First-principles data

DFT-r2SCAN run on amorphous InGaZnO4, O atom (bonded to 3 In and 1 Zn; 3.31 Å from the defect) at an O vacancy holding one H (charge +1; as H on metal; the missing O was bonded to 1 In and 2 Ga; nearest metals Ga at 1.9 Å, Ga at 2.1 Å, In at 2.3 Å, Zn at 2.8 Å and Zn at 3.1 Å) (remark: not checked against measurements; a learned potential made the glass; includes a lasting rearrangement of the glass; without the cell's charged background, about 0.2 eV higher per unit of positive charge; with the core hole its sign may differ) finished: initial-state O 1s binding-energy shift (relative to its element's mean in the defect-free film) = -0.23 eV, initial-state O 1s binding-energy shift (relative to the same atom without the defect) = 0.04 eV
HSE06-D3(BJ)//r2SCAN+rVV10 run on amorphous SiO2 with 4.1 OH per nm², reaction O-[C3H9Si]* + RuCpEt(CO)2 → O-Ru(C5H5)(CO)2* + [C3H9Si]Et (RuCpEt(CO)2 = dicarbonyl(cyclopentadienyl)(ethyl)ruthenium) at a full inhibitor layer of (dimethylamino)trimethylsilane (bound by SiMe3(NMe2) + H* → SiC3H9* + C2H7N; 2.8 per nm²), less one molecule per cell,, 1.45 nm² cell (remark: not checked against measurements; from a constrained structure, not a true saddle; one patch of a glass that a learned potential made; the slab has a lower form) finished: transition-state energy (relative to the separated reactants) = 4.46 eV, activation barrier (from the adsorbed state) = 5.26 eV
DFT-PBEsol run on anatase TiO2 with 2 Sb for Ti and 2 N for O in 8 formula units, lowest arrangement found, stress-free, space group Pm, the ideal anatase cell's axes a ≤ b (remark: not checked against measurements) finished: lattice constant a = 3.772 Å, lattice constant b = 3.819 Å, lattice constant c = 9.957 Å, volume per formula unit = 35.86 Å³
r2SCAN+rVV10//rev-vdW-DF2 run on the reaction SiBrI* → SiI* + Br* on Si-terminated tetragonal WSi2(112) (remark: the same calculation in rev-vdW-DF2 missed its lab check) finished: activation barrier from the adsorbed reactant = 0.29 eV
r2SCAN+rVV10 run on clean (0001) surface of ruthenium, (dimethylamino)dimethyl(octyl)silane adsorbed, surface cell area 1.57 nm² (remark: crowded by its periodic images) finished: shortest distance from the molecule's N to the surface's Ru = 2.34 Å, elongation of the molecule's most stretched Si-N bond on adsorption = 5 %, net Bader charge of the adsorbed molecule = -0.01 e
DFT (LDA) run on rutile TiO2 with 2 Ga for Ti and 1 O vacancy in 8 formula units, lowest arrangement found, (110) film clamped to the lattice of MoO2, space group P1, the ideal rutile cell's axes a ≤ b (remark: not checked against measurements; for one orientation of the dopants; undoped rutile TiO2 comes out much too soft; includes local shifts around the defects) finished: mean polar displacement of Ti along a = 0.012 Å, mean polar displacement of Ti along b = 0.051 Å, mean polar displacement of Ti along c = 0.059 Å
a mean-field microkinetic model on RPBE//rev-vdW-DF2 (worse than guessing on published processes) run on thermal ALD of Ir on Ir(111) from Ir(acac)(CO)2, then HCHO, doses: 10 Pa for 2 s then 100 Pa for 10 s, with 5 s purges, acac: acetylacetonate (remark: this model missed its lab check; the model has no sink for the precursor's carbon, so any that stays limits growth; no growth of Ir, with solid C favoured; that may be false, as this functional puts deposition too far uphill) finished: net Ir growth per cycle (100 °C) = 0.00 atoms/nm², net Ir growth per cycle (200 °C) = 0.00 atoms/nm², net Ir growth per cycle (300 °C) = 0.00 atoms/nm², net Ir growth per cycle (400 °C) = 0.00 atoms/nm²
r2SCAN on HSE06 geometries run on monoclinic hafnium oxide, N interstitial complexed with substitutional Si on the Hf site, charge 0, spin 1/2, about C1 symmetry, nucleus: Hf with 7 O at 2.00 to 2.19 Å, 3.07 Å from the atom with the most spin (remark: this charge is never the stable one) finished: net spin on the atom (in its Voronoi cell) = 0.009 electrons